Simulation summary

Formula  System  Theory  Remark  d_min(Si_molecule–N_surface) [angstrom]  d_min(O_molecule–Ti_surface) [angstrom]  d_min(N_molecule–Ti_surface) [angstrom]  Largest Si-O bond stretch on adsorption [%]  Total Bader charge of the adsorbed molecule [e]
clean (100)-oriented TiN surface  (3-aminopropyl)triethoxysilane adsorbed, 1.16 nm² cell  r2SCAN+rVV10  crowded by its periodic images  1.77  2.08  2.37  13  -0.06